Calculated properties

We ran r²SCAN+rVV10 on C27H41NO8S (P1) and found that its per-atom electron population of the occupied N(2p) states is 4.0, its VBM-referenced center of mass of the occupied N 2p partial DOS is -4.78 eV, its per-atom electron population of the occupied S(3p) states is 2.7 and its VBM-referenced center of mass of the occupied S 3p partial DOS is -4.75 eV.
We ran r²SCAN+rVV10 on ordered In$_{0.875}$Al$_{0.125}$Sb (F-43m) and found that its per-atom electron population of the occupied Sb(5p) states is 3.5 and its VBM-referenced center of mass of the occupied Sb 5p partial DOS is -2.55 eV.
We ran DFT (r2SCAN) on SnAu$_3$La$_2$Ge$_4$ (P-4m2) and found that its per-atom electron population of the occupied Sn(5s) states is 1.4, its occupied Sn 5s band center relative to the Fermi level is -7.83 eV, its per-atom electron population of the occupied Sn(5p) states is 2.4, its occupied Sn 5p band center relative to the Fermi level is -4.54 eV, its per-atom electron population of the occupied Ge(4s) states is 1.5 and its occupied Ge 4s band center relative to the Fermi level is -8.94 eV.
We ran DFT (r2SCAN) on D024 Pd$_3$Th and found that its per-atom electron population of the occupied Th(6d) states is 2.7, its occupied Th 6d band center relative to the Fermi level is -3.76 eV, its per-atom electron population of the occupied Th(5f) states is 0.6, its occupied Th 5f band center relative to the Fermi level is -3.29 eV, its per-atom electron population of the occupied Pd(4d) states is 9.2 and its occupied Pd 4d band center relative to the Fermi level is -3.77 eV.
We ran DFT (r2SCAN) on SnIn$_{10}$S$_{14}$ (Pm) and found that its per-atom electron population of the occupied In(5s) states is 1.0, its VBM-referenced center of mass of the occupied In 5s partial DOS is -5.73 eV, its per-atom electron population of the occupied In(5p) states is 1.5, its per-atom electron population of the occupied Sn(5s) states is 1.8, its VBM-referenced center of mass of the occupied Sn 5s partial DOS is -5.32 eV and its per-atom electron population of the occupied Sn(5p) states is 1.6.
We ran r²SCAN+rVV10 on C8H17N5O5Zn (C2) and found that its per-atom electron population of the occupied N(2p) states is 3.4, its VBM-referenced center of mass of the occupied N 2p partial DOS is -4.22 eV, its per-atom electron population of the occupied H(1s) states is 0.6 and its VBM-referenced center of mass of the occupied H 1s partial DOS is -5.46 eV.
We ran DFT (r2SCAN) on Al$_2$Tc$_2$LaB (P4/mmm) and found that its per-atom electron population of the occupied Al(3p) states is 2.1, its occupied Al 3p band center relative to the Fermi level is -2.56 eV, its per-atom electron population of the occupied B(2p) states is 2.3 and its occupied B 2p band center relative to the Fermi level is -3.17 eV.
When ZrHf$_4$Sc$_3$ (Pmm2) is calculated with DFT (r2SCAN), the per-atom electron population of the occupied Sc(3d) states is 1.9, the occupied Sc 3d band center relative to the Fermi level is -1.05 eV, the per-atom electron population of the occupied Hf(5d) states is 3.0, the occupied Hf 5d band center relative to the Fermi level is -1.27 eV, the per-atom electron population of the occupied Zr(4d) states is 3.3 and the occupied Zr 4d band center relative to the Fermi level is -1.31 eV.
We ran DFT (r2SCAN) on TlH$_2$F$_3$ (C2/c) and found that its per-atom electron population of the occupied Tl(6s) states is 1.9, its VBM-referenced center of mass of the occupied Tl 6s partial DOS is -1.62 eV, its per-atom electron population of the occupied Tl(6p) states is 0.4, its VBM-referenced center of mass of the occupied Tl 6p partial DOS is -3.14 eV, its per-atom electron population of the occupied H(1s) states is 0.3 and its VBM-referenced center of mass of the occupied H 1s partial DOS is -6.47 eV.
When V$_4$GdEu$_3$O$_{16}$ (C222) is calculated with DFT (r2SCAN), the per-atom electron population of the occupied Gd(4f) states is 7.1, the VBM-referenced center of mass of the occupied Gd 4f partial DOS is -2.12 eV, the per-atom electron population of the occupied V(3d) states is 2.9, the VBM-referenced center of mass of the occupied V 3d partial DOS is -3.14 eV, the per-atom electron population of the occupied O(2p) states is 4.8 and the VBM-referenced center of mass of the occupied O 2p partial DOS is -2.09 eV.
When TaHfB$_4$ (Immm) is calculated with DFT (r2SCAN), the per-atom electron population of the occupied Hf(5d) states is 3.1, the occupied Hf 5d band center relative to the Fermi level is -5.09 eV, the per-atom electron population of the occupied Ta(5d) states is 3.9, the occupied Ta 5d band center relative to the Fermi level is -4.66 eV, the per-atom electron population of the occupied B(2p) states is 2.5 and the occupied B 2p band center relative to the Fermi level is -6.25 eV.
We ran DFT (r2SCAN) on YCuAu4Zn2 (R-3m) and found that its per-atom electron population of the occupied Zn(3d) states is 10 and its occupied Zn 3d band center relative to the Fermi level is -7.69 eV.
When C$_{14}$H$_{13}$BrHgI$_2$N$_4$ (P-1) is calculated with r²SCAN+rVV10, the per-atom electron population of the occupied H(1s) states is 0.7, the VBM-referenced center of mass of the occupied H 1s partial DOS is -6.11 eV, the per-atom electron population of the occupied I(5p) states is 5.6, the VBM-referenced center of mass of the occupied I 5p partial DOS is -0.66 eV, the per-atom electron population of the occupied Br(4p) states is 5.0 and the VBM-referenced center of mass of the occupied Br 4p partial DOS is -2.28 eV.
When Rh$_5$Mg$_2$Si$_3$ (Cmc2$_1$) is calculated with DFT (r2SCAN), the per-atom electron population of the occupied Rh(4d) states is 8.5, the occupied Rh 4d band center relative to the Fermi level is -3.05 eV, the per-atom electron population of the occupied Si(3p) states is 2.9 and the occupied Si 3p band center relative to the Fermi level is -4.47 eV.
When K2AgCuCl5 (Cmc21) is calculated with r²SCAN+U+rVV10, the per-atom electron population of the occupied Cl(3p) states is 5.6 and the occupied Cl 3p band center relative to the Fermi level is -2.29 eV.
When C15H12N6OPbS2 (P-1) is calculated with r²SCAN+rVV10, the per-atom electron population of the occupied O(2p) states is 4.6, the VBM-referenced center of mass of the occupied O 2p partial DOS is -3.88 eV, the per-atom electron population of the occupied N(2p) states is 3.5, the VBM-referenced center of mass of the occupied N 2p partial DOS is -4.06 eV, the per-atom electron population of the occupied H(1s) states is 0.7 and the VBM-referenced center of mass of the occupied H 1s partial DOS is -6.12 eV.
We ran r²SCAN+rVV10 on LiHgGaCl4 (C2/m) and found that its per-atom electron population of the occupied Hg(5d) states is 10, its VBM-referenced center of mass of the occupied Hg 5d partial DOS is -4.17 eV, its per-atom electron population of the occupied Ga(4s) states is 0.8, its VBM-referenced center of mass of the occupied Ga 4s partial DOS is -9.61 eV, its per-atom electron population of the occupied Ga(4p) states is 1.5 and its per-atom electron population of the occupied Cl(3p) states is 5.5.
We ran DFT (r2SCAN) on MoTiHf (Amm2) and found that its per-atom electron population of the occupied Hf(5d) states is 3.0, its occupied Hf 5d band center relative to the Fermi level is -1.31 eV, its per-atom electron population of the occupied Ti(3d) states is 2.9, its occupied Ti 3d band center relative to the Fermi level is -1.17 eV, its per-atom electron population of the occupied Mo(4d) states is 5.4 and its occupied Mo 4d band center relative to the Fermi level is -1.90 eV.
We ran DFT (r2SCAN) on Sn$_4$RhNi (P4/mmm) and found that its per-atom electron population of the occupied Sn(5p) states is 2.6 and its occupied Sn 5p band center relative to the Fermi level is -3.83 eV.
We ran DFT (r2SCAN) on SnZnLa$_2$ (P4/mmm) and found that its per-atom electron population of the occupied La(5d) states is 2.3, its occupied La 5d band center relative to the Fermi level is -1.78 eV, its per-atom electron population of the occupied La(4f) states is 0.2, its occupied La 4f band center relative to the Fermi level is -1.15 eV, its per-atom electron population of the occupied Zn(3d) states is 10 and its occupied Zn 3d band center relative to the Fermi level is -7.25 eV.
We ran r²SCAN+rVV10 on C$_{16}$H$_{18}$O$_4$ (P2$_1$/c) and found that its per-atom electron population of the occupied C(2p) states is 2.8, its VBM-referenced center of mass of the occupied C 2p partial DOS is -5.04 eV, its per-atom electron population of the occupied H(1s) states is 0.6, its VBM-referenced center of mass of the occupied H 1s partial DOS is -5.80 eV, its per-atom electron population of the occupied O(2p) states is 4.4 and its VBM-referenced center of mass of the occupied O 2p partial DOS is -4.65 eV.
We ran DFT (r2SCAN) on Ga$_4$Ru$_2$Y$_3$ (C2/m) and found that its per-atom electron population of the occupied Ga(4p) states is 2.2 and its occupied Ga 4p band center relative to the Fermi level is -2.40 eV.
We ran r²SCAN+rVV10 on TaAuK$_2$S$_4$ (Fddd) and found that its per-atom electron population of the occupied K(3p) states is 6.0, its VBM-referenced center of mass of the occupied K 3p partial DOS is -13.46 eV, its per-atom electron population of the occupied Au(5d) states is 9.5, its VBM-referenced center of mass of the occupied Au 5d partial DOS is -3.49 eV, its per-atom electron population of the occupied Ta(5d) states is 3.8 and its per-atom electron population of the occupied S(3p) states is 4.7.
We ran r²SCAN+rVV10 on SnZrPo (P4/nmm) and found that its per-atom electron population of the occupied Po(6p) states is 4.3 and its occupied Po 6p band center relative to the Fermi level is -3.66 eV.